Q: What does LAK give for monoclinic ScAl$_3$N$_4$ [#8]?
A: The m$_h$* (harmonic average over directions) is 2.820 m_e.

Q: What does DFT (LDA) give for trigonal MgZnSe$_2$ [#156]?
A: The m$_h$* (harmonic average over directions) is 0.306 m_e, the G$_{Hill}$ is 18.01 GPa, the Hill Young's modulus E$_H$ is 49.07 GPa, the Poisson's ratio (Voigt–Reuss–Hill average) is 0.362 and the polycrystalline P-wave velocity is 4.418 km s⁻¹.

Q: What does DFT-PBEsol give for triclinic SnSi$_3$O$_8$ [#1] (cell parameters taken from Si$_3$GeO$_8$) (remark: doubtful)?
A: The m$_h$* (harmonic average over directions) is 3.555 m_e.

Q: What does PBE+D3 give for wurtzite-derived zinc silicon nitride?
A: The m$_h$* (harmonic average over directions) is 1.181 m_e.

Task: estimate the DFT-PBEsol result for Sr2ZrTiO6 [Amm2] (remark: doubtful).
Answer: m$_h$* (harmonic average over directions) 1.313 m_e

Q: What does DFT-PBEsol give for triclinic Zr$_2$N$_2$O [#1] (remark: doubtful)?
A: The m$_h$* (harmonic average over directions) is 0.913 m_e.

Task: estimate the DFT-PBEsol result for monoclinic SnSiO$_4$ [#5] (remark: doubtful).
Answer: m$_h$* (harmonic average over directions) 2.188 m_e

Task: estimate the DFT-PBE result for bismoclite (bismuth oxychloride) [#129].
Answer: m$_h$* (harmonic average over directions) 1.116 m_e

Task: estimate the DFT-PBEsol result for BaSr2Sn3O9 [P4/mmm] (on the lattice of BaSr2Ti3O9) (remark: doubtful).
Answer: m$_h$* (harmonic average over directions) 1.097 m_e

Task: estimate the RPBE result for orthorhombic HfWO$_5$ [#31] ((010) in-plane biaxial strain of -1%).
Answer: m$_h$* (harmonic average over directions) 1.557 m_e

Q: What does vdW-DF-cx give for CaAl2SnO6 [R32] (at 5 GPa) (remark: doubtful)?
A: The m$_h$* (harmonic average over directions) is 1.890 m_e.

Q: What does DFT-PBE give for Cs2Pt3S2Se2 [Fmm2] (-2% biaxial strain in the (001) plane) (remark: doubtful)?
A: The m$_h$* (harmonic average over directions) is 2.435 m_e.